Calculated properties

PBEsol run on HfO2 with the monoclinic P21/c structure, Bi acceptors on 6.25% of the cation sublattice, O-site vacancies (1.56%) providing charge compensation, stress-free, one quasi-random Hf30Bi2O63 cell (remark: not checked against measurements) finished: E − E_Pca2_1 = -40.3 meV per formula unit
LDA run on wurtzite GaN with Sc on 33.3% of the cation sites, with the dopants filling adjacent basal planes in turn, stress-free, Ga32Sc16N48 cell finished: a = 3.248 Å, unit-cell parameter c = 5.235 Å
transition-state theory on HSE06-D3(BJ)//r2SCAN+rVV10 run on clean Ge(001)-(2×1) with its surface layer replaced by Si, reaction SiHCl3(g) → SiHCl2* + Cl* (dissociative adsorption; the two halves go to facing atoms of two dimer rows) at whichever two nearby dimer atoms give the lowest path (bare Si and bare Si), 2.56 nm² cell (remark: r2SCAN+rVV10 missed its lab check on barriers; a barrierless path may exist) finished: base-10 logarithm of the per-site rate (s⁻¹, per free site) of barrier crossing from the gas at 1 Torr and 300 °C = 4.4, base-10 logarithm of the per-site rate (s⁻¹, per free site) of barrier crossing from the gas at 1 Torr and 400 °C = 3.9, base-10 logarithm of the per-site rate (s⁻¹, per free site) of barrier crossing from the gas at 1 Torr and 500 °C = 3.6, log10 k (s⁻¹) for barrier crossing from the adsorbed state, 300 °C = 10.0, log10 k (s⁻¹) for barrier crossing from the adsorbed state, 400 °C = 10.3, log10 k (s⁻¹) for barrier crossing from the adsorbed state, 500 °C = 10.5
transition-state theory with Eckart tunneling on ωB97M-V//ωB97X-D3(BJ) run on the gas-phase abstraction Ni(tmeda)Cl2 + CH3 → Ni(tmeda)Cl + CH3Cl, tmeda: tetramethylethylenediamine (remark: not checked against measurements; spin-contaminated; a far lower saddle may exist) finished: log10 of the reaction efficiency k/k_coll at 100 °C in the high-pressure limit = -14.2, log10 of the reaction efficiency k/k_coll at 200 °C in the high-pressure limit = -12.2, log10 of the reaction efficiency k/k_coll at 300 °C in the high-pressure limit = -10.9, log10 of the reaction efficiency k/k_coll at 400 °C in the high-pressure limit = -10.0
HSE06 at r2SCAN's lattice run on IGZO in P2/m, silicon–silicon complex (Si_Ga–Si_Ga), Ga and Zn ordered in rows, charge +2, Ci but nearly C2h symmetry finished: mean Si–O bond length over 4 bonds for the other of the two Si atoms in the defect = 1.651 Å, average distance between one of the two defect Si atoms and 4 neighboring O atoms = 1.650 Å
HSE06 run on interstitial hydrogen in amorphous indium gallium zinc oxide (In:Ga:Zn = 5:1:6), mean over sites (remark: a learned potential made the glass; not checked against measurements; some of its traps are shallow in r2SCAN, and may ionise in a larger cell) finished: energy of a hydroxyl group with two neighbouring trapped electrons, referenced to the hydride (net charge -1) = -0.49 eV
r2SCAN run on rutile titanium dioxide, gold substituting for titanium finished: nearest-neighbor Au-O distance (charge state -2) = 2.08 Å, magnitude of the Au displacement from its lattice site for defect charge -2 = 0.00 Å, nearest-neighbor Au-O distance (charge state -3) = 2.12 Å, magnitude of the Au displacement from its lattice site for defect charge -3 = 0.01 Å
HSE06 ΔSCF on r2SCAN+rVV10 geometries run on pristine (-111) facet of m-ZrO2, B atom (in B2H6; bonded to 3 H, and to O of the surface) of reacted B2H6 (rearranged), coverage 0.75 per nm² (remark: its lab check passed, but had no case like this; other products may be lower) finished: B 1s core-electron binding energy (CEBE) from the adsorbate-free substrate's vacuum level on a scale anchored to one measured line = 195.39 eV
r2SCAN + a Boltzmann size-effect model run on L10 TiGa in P4/mmm, (100) top surface, current in that plane and perpendicular to [010], single crystal with fully diffuse surfaces (remark: not checked against measurements; its bulk resistivity comes from a calculation that missed its lab check) finished: film resistivity ρ at t = 5 nm, T = 295 K = 38.6 uOhm cm, film resistivity ρ at t = 10 nm, T = 295 K = 31.7 uOhm cm, film resistivity ρ at t = 20 nm, T = 295 K = 28.0 uOhm cm
transition-state theory on rev-vdW-DF2//r2SCAN+rVV10 run on Si(111) with one H bonded to every outermost Si atom, etch step I(g) → I (on the site's own Ge), with the surface's Ge-I parted (the first reaction of I• near the Ge-Si back bond of (*Si)GeI3), 1.15 nm² cell (remark: r2SCAN+rVV10 missed its lab check on barriers; a barrierless path may exist; another bond may react more easily; semilocal DFT tends to lower or remove radicals' barriers) finished: log10 k (k in s⁻¹) at 25 °C, starting from the adsorbed state = 2.6, log10 k (k in s⁻¹) at 250 °C, starting from the adsorbed state = 6.9, log10 k (k in s⁻¹) at 600 °C, starting from the adsorbed state = 9.2
HSE06 run on O-deficient site (V_O) with added H close to the a-HfO2/a-InGaZn4O7 interface, 0.9 Å into the amorphous InGaZn4O7 from interface 2 (remark: one site in one model; a nearby site is lower; a lower state of another sort isn't counted; a lower structure may be missing; the passivant doesn't stay bonded at the defect; its depth differs with its charge; not checked against measurements) finished: H binding energy with EF at the valence band edge of a-InGaZn4O7 (free-atom reference, positive = bound) = 5.38 eV
HSE06//r2SCAN+rVV10 run on reorganized amorphous SiO2 surface with F after removal of 4.1 O/nm² and addition of 2 F in place of each, 1.45 nm² cell (remark: a rebuilt layer, which a real surface needn't reach; one patch of a glass that a learned potential made) finished: vacuum-referenced VBM of the slab's upper half = -10.31 eV, lowest unoccupied eigenvalue of the upper half of the slab, aligned to the vacuum level = -1.99 eV
harmonic transition-state theory on r2SCAN+rVV10//rev-vdW-DF2 run on the reaction TiI* → Ti* + I* on Si-terminated C49-TiSi2(021) (axes a < c < b) (remark: the same calculation in rev-vdW-DF2 missed its lab check on barriers; the surface itself rearranges) finished: log10 k_fwd (s⁻¹) at 200 °C = 3.2, log10 k_fwd (s⁻¹) at 300 °C = 4.8, log10 k_fwd (s⁻¹) at 400 °C = 5.9, log10 kb (s⁻¹ per site, unit coverages) at 300 °C = 9.2
r2SCAN+rVV10 run on free-standing (011) slab of monoclinic (P21/c) Hf0.5Zr0.5O2 with 10 cation layers, Hf and Zr in alternate planes, bare (remark: not checked against measurements) finished: ECoN in cation layer 1 from the surface (mean of both sides) = 5.25, ECoN in cation layer 2 from the surface (mean of both sides) = 6.45, ECoN in cation layer 3 from the surface (mean of both sides) = 6.8, ECoN in cation layer 4 from the surface (mean of both sides) = 6.75, ECoN in cation layer 5 from the surface (mean of both sides) = 6.8
optB88-vdW//r2SCAN+rVV10 run on bare W(110), reaction pyrrole → NC4H4* + H* (by N-H scission), 1.13 nm² cell (remark: r2SCAN+rVV10 missed its lab check on barriers) finished: transition-state energy relative to the adsorbed state = 1.13 eV, ETS relative to the separated reactants = -1.06 eV
CCSD(T)//ωB97X-D3(BJ) run on gaseous AlH2Et, name: ethyldihydridoaluminium finished: vertical IP = 9.95 eV, adiabatic ionisation potential (AIP) = 8.96 eV
TASK on r2SCAN geometries run on Si (Fd-3m) with In on 1.85% of the Si sites (9.2×10²⁰ cm⁻³), periodic array of neutral dopants, at the undoped r2SCAN lattice, no spin-orbit coupling (remark: not checked against measurements; the mass is rough, as the band is strongly mixed) finished: zone-folding-corrected Fermi velocity ratio vF(doped)/vF(undoped band) = 0.95
ωB97X-D3(BJ) run on gaseous MnCl(CO)5⁻, doublet, anion of: pentacarbonylchloromanganese finished: stockholder (Hirshfeld) charge on Mn = -0.10 e, stockholder (Hirshfeld) charge on Cl = -0.54 e, min. signed Hirshfeld charge on one CO ligand = -0.15 e, Hirshfeld charge of the most positive CO ligand = -0.05 e, Hirshfeld Nα − Nβ for the Mn atom = 0.54, Hirshfeld Nα − Nβ for the Cl atom = 0.19
r2SCAN run on Hf0.75Zr0.25O2 in the tetragonal P42/nmc phase, stress-free, one quasi-random Hf24Zr8O64 cell (remark: not checked against measurements) finished: direction-averaged optical permittivity = 4.82
ωB97M-V/SMD//B3LYP-D4 run on conversion of Sc(OH)2(OScF2(H2O))(H2O) into ScF3(H2O) and Sc(OH)3(H2O) by reaction with HF in water, undissociated molecules at 1 mol/L in pure water, no explicit solvent (remark: checked against only a few measurements; the continuum hydrates HF too weakly) finished: reaction free energy at 25 °C = -29.7 kJ mol⁻¹, ΔrE (electronic) = -11.1 kJ mol⁻¹
PBEsol run on copper in Fm-3m, 1/2⟨110⟩ dislocation of 60° character, Burgers vector 1/2⟨110⟩, line along ⟨110⟩, glide plane (111), dipole array with cores 22 Å apart (remark: not checked against measurements; includes a splitting whose width the cell sets) finished: E_core (rc = b) = 0.081 eV/Å
DD-PBE0 on r2SCAN+rVV10 geometries run on rock-salt MgO with 4 Be for Mg in 16 formula units, lowest arrangement found, stress-free, space group Pmn21 (remark: not checked against measurements) finished: theoretical band gap Eg = 8.06 eV
scalar-relativistic ωB97M-V run on F–Ni pair (neutral atoms, isolated), lowest electronic state found, classical scattering by the repulsive part of the potential, by centre-of-mass energy (remark: not checked against measurements) finished: σm at 100 eV = 2.25 Å², σm at 300 eV = 1.29 Å², σm at 1000 eV = 0.633 Å², σm at 3000 eV = 0.290 Å²
r2SCAN run on a-GaZnO (Ga:Zn = 5:1), Zn atom (bonded to 4 O; 2.64 Å from the defect) at interstitial H (charge +1; as a hydroxyl; nearest metals Ga at 2.5 Å, Ga at 2.5 Å, Zn at 2.6 Å, Zn at 2.9 Å and Ga at 3.1 Å) (remark: such values missed their lab check; a learned potential made the glass) finished: C_Q(⁶⁷Zn) = -17.2 MHz, asymmetry ηQ of the quadrupole coupling tensor = 0.61
r2SCAN run on B2 nickel monoaluminide, manganese substituting for nickel (remark: not checked against measurements) finished: V_rel = 4.8 Å^3, local magnetic moment on the solute atom = 3.2 μ_B, defect-induced change in total magnetic moment = 3.8 μ_B, slope of the defect formation energy versus biaxial strain in the (001) plane (tensile positive) = -38 meV/%, formation energy change per unit tensile strain under [100] uniaxial stress = -12 meV/%
transition-state theory on optB88-vdW//r2SCAN+rVV10 run on bare Ru(0001), reaction [C5H9O2]* + Hf(NMe2)4 → NMe2* + [C5H9O2]Hf(NMe2)3* (Hf(NMe2)4 = tetrakis(dimethylamido)hafnium) at a full inhibitor layer of pivalic acid (bound by tBuCOOH → C5H9O2* + ½ H2; 3.8 per nm²), 1.57 nm² cell, gas at 10 Pa (remark: not checked against measurements; a chelated product may be lower; a product has no bond to the surface, and might desorb; with estimated vibrations) finished: log₁₀ of the net reaction rate per surface site (s⁻¹) at 150 °C, side reactions ignored = -25.3, log₁₀ of the net reaction rate per surface site (s⁻¹) at 250 °C, side reactions ignored = -21.8, log₁₀ of the net reaction rate per surface site (s⁻¹) at 350 °C, side reactions ignored = -19.3
PBEsol ΔSCF on r2SCAN+rVV10 geometries run on clean TiN(100), surface Ti atom (bonded to 5 N, and to C of the adsorbate; level with the adsorbate-free surface's top heavy atom) beside intact adsorbed acetone, coverage 0.86 per nm² (remark: its lab check passed, but had no case like this; its calibration, in a metal, may not carry over) finished: Ti 2p3/2 BE (vs. EF, one-point calibration to experiment) = 454.87 eV
r2SCAN+rVV10//rev-vdW-DF2 run on Al(CH3)3 adsorbed on Al/Sc-terminated Al3Sc(111) precovered with 8.6 Cl per nm², 1.16 nm² cell (remark: the same calculation in rev-vdW-DF2 missed its lab check on clean surfaces) finished: energy of adsorption (negative = exothermic) = -0.60 eV
rev-vdW-DF2 on r2SCAN+rVV10 geometries run on Pd adatom on a free-standing 1H-MoS2 monolayer with a nearest-neighbour S divacancy in the top layer (remark: the same calculation in r2SCAN+rVV10 missed its lab check) finished: E_ads at the most favorable site, referenced to the isolated atom, positive for binding = 4.15 eV, ΔETS for atom permeation, referenced to the gas-phase atom = 0.39 eV, relative energy of the deepest site (zero: adatom on pristine sheet) = -1.81 eV, relative energy of the pass-through transition state (zero: adatom on pristine sheet) = 2.74 eV
PBEsol ΔSCF on r2SCAN+rVV10 geometries run on gaseous N,N'-dimethyl-2,4-pentanediimine (enamine) (Hnacnac), N atom (bonded to 2 C; accepting an H bond from N), isolated molecule finished: N 1s CEBE (vs. vacuum, calibrated to one measured line) = 402.90 eV, N 1s core-level shift with respect to N bound to 3 H atoms in gaseous NH3 = -2.61 eV
ωB97M-V//ωB97X-D3(BJ) run on gas-phase dissociation SnMeBr⁻ → SnMe⁻ + Br (remark: not checked against measurements) finished: fragmentation energy at 0 K = 3.80 eV
r2SCAN + Landauer transport run on Ta-decorated Σ7(321)/[-111] STGB in bcc-Mo, substituting for Mo, 1.08 solute atoms per nm² (remark: this method missed its lab check on pure metals' clean boundaries; may not be converged) finished: ΔRA relative to the clean boundary = 0.032 fΩ m², AR = 0.798 fΩ m², average reflection probability R = 48.8 %, conductance per area from the Landauer formula = 0.6107 ×10¹⁵ S/m²